* ordered TiGe₀.₅Si₁.₅ in C2: DFT (r2SCAN) formation enthalpy -0.47 eV/atom